First-principles data

| Crystal | System | Theory | Remark | Mean bond distance of the stretching bonds [Å] | Bond-parallel Cartesian force constant k_∥ between the two bonded atoms [eV/Å²] |
|---|---|---|---|---|---|
| α-cristobalite SiO2(101) with 2.4 OSiMe3 and 2.4 OH per nm² | band of the symmetric C-H stretch of CH3 bonded to Si (the higher in wavenumber of 2 such; 2 modes per cell) at the reacting site after the step O-H* + HfCl4 → O-HfCl3* + HCl, 1.6 nm² cell | r²SCAN+rVV10 | one of several forms of this termination; the product may have lower forms | 1.094 | 30.1 |